V_O defect in the interface region of a-HfO2 on a-In2O3 (2.0 Å into the amorphous HfO2 from interface 1, total charge +1, reaction: H in the O vacancy → the vacancy + H on a nearby anion) was studied in HSE06 (remark: one path at one site in one model; not checked against measurements), where its activation barrier in the forward direction equals 1.54 eV.
Within r2SCAN, an N(Si)2 dangling-bond defect near the interfaces of Si3N4 with the polar faces of GaN (3.3 Å into the amorphous Si3N4 from interface 2, the N face, (000-1), of GaN against Si3N4, total charge 0, reaction: N• + H2 → N-H + H) (remark: one path at one site in one model; the released atom ends up bonded, not free; more than one step, with one saddle converged; not checked against measurements) is found to have an activation barrier in the forward direction of 0.35 eV.
O vacancy in the vicinity of the a-InGaZnO4/a-SiO2 interface (model no. 2) (5.4 Å into the amorphous SiO2 from interface 1, total charge +1, reaction: Si-H-Si → Si-Si + H on a nearby anion) was studied in HISS (remark: one path at one site in one model; not checked against measurements), where its activation barrier in the forward direction equals 2.36 eV.
an O dangling bond (backed by one Si) near the interface of SiO2 on the polar faces of 4H-SiC (3.3 Å into the amorphous SiO2 from interface 1, the Si face, (0001), of 4H-SiC against SiO2, total charge 0, reaction: O-H → bare O + H in a nearby bond) was studied in HSE06 (remark: one path at one site in one model; the bonds that change differ from those named; not checked against measurements), where its activation barrier in the forward direction equals 2.81 eV, its barrier height for the reverse reaction equals 0.94 eV and its ΔE = E_final − E_initial equals 1.87 eV.
a Ga dangling bond (backed by three N) near the interface of SiO2 on the polar faces of GaN (0.7 Å into the GaN from interface 1, the Ga face, (0001), of GaN against SiO2, total charge 0, reaction: Ga-H + H′2 → Ga-H′ + HH′) was studied in RPBE (remark: one path at one site in one model; an end point may not be fully relaxed; more than one step, with one saddle converged; not checked against measurements), where its activation barrier in the forward direction equals 0.65 eV.
an O vacancy near the interface of amorphous Al2O3 on β-Ga2O3(-201) (6.0 Å into the β-Ga2O3 from interface 1, total charge +1, reaction: H in the O vacancy → the vacancy + H on a nearby anion) was studied in r2SCAN (remark: one path at one site in one model; not checked against measurements), where its activation barrier in the forward direction equals 1.80 eV, its barrier height for the reverse reaction equals 0.66 eV and its ΔE = E_final − E_initial equals 1.14 eV.
Within RPBE, an N dangling bond (backed by two Ga and one Al) near the interface of Si3N4 on the polar faces of Al0.25Ga0.75N (0.8 Å into the Al0.25Ga0.75N from interface 2, the N face, (000-1), of Al0.25Ga0.75N against Si3N4, total charge 0, reaction: N• + H2 → N-H + H) (remark: one path at one site in one model; the released atom ends up bonded, not free; more than one step, with one saddle converged; not checked against measurements) is found to have an activation barrier in the forward direction of 0.30 eV and a barrier height for the reverse reaction of 0.91 eV.
Within r2SCAN+rVV10, an O vacancy near the interface of HfO2/SiO2 on Si(001) (0.7 Å into the amorphous SiO2 from interface 1, the upper (001) face of Si against SiO2, total charge 0, reaction: Si-Si + HF → Si-F + H-Si) (remark: one path at one site in one model; an end point may not be fully relaxed; the reactants have a lower arrangement; not checked against measurements) is found to have an activation barrier in the forward direction of 1.09 eV and a ΔE = E_final − E_initial of -1.68 eV.
non-defect Hf-O bond near the interface of a-InGa3Zn2O8 covered by a-HfO2 (1.7 Å into the amorphous HfO2 from interface 1, total charge 0, reaction: Hf-O + H2 → Hf-H + H-O) was studied in r2SCAN (remark: one path at one site in one model; not checked against measurements), where its activation barrier in the forward direction equals 1.32 eV, its barrier height for the reverse reaction equals 0.65 eV and its ΔE = E_final − E_initial equals 0.66 eV.
Within HSE06, V_O defect in the interface region of a-HfO2 on a-In3GaZn2O8 (2.0 Å into the amorphous HfO2 from interface 1, total charge +1, reaction: H in the O vacancy → the vacancy + H on a nearby anion) (remark: one path at one site in one model; not checked against measurements) is found to have an activation barrier in the forward direction of 1.92 eV.
regular O atom near the a-Al2O3/a-In3GaZn2O8 interface (5.2 Å into the amorphous Al2O3 from interface 1, total charge +1, reaction: O-H → H on another O, sought towards the channel's middle) was studied in r2SCAN (remark: one path at one site in one model; not checked against measurements), where its activation barrier in the forward direction equals 0.48 eV, its barrier height for the reverse reaction equals 0.67 eV and its ΔE = E_final − E_initial equals -0.20 eV.
Within r2SCAN, a Sb_2O≡Ga• centre near the interface of Al2O3 on Ga-terminated GaSb(001) (0.2 Å into the GaSb from interface 1, the upper cation-terminated (001) face of GaSb against Al2O3, total charge 0, reaction: Ga• + H2 → Ga-H + H) (remark: one path at one site in one model; the released atom ends up bonded, not free; not checked against measurements) is found to have an activation barrier in the forward direction of 1.24 eV.